[r2SCAN molecular dynamics] copper (111) after deposition of 9.1 Cl per nm² onto the bare surface, one impact of a neutral 15 eV Ar atom, incident at 0° to the surface normal, trajectory 0.84 Å from Cl (height 1.6 Å above the top) and 0.17 Å from Cu (depth 0.4 Å below the top), 0 K slab (remark: the total energy wasn't well conserved; one trajectory, not a mean): peak recoil kinetic energy of any single Cu atom in the slab = 4.65 eV, peak recoil kinetic energy of any single Cl atom in the slab = 5.68 eV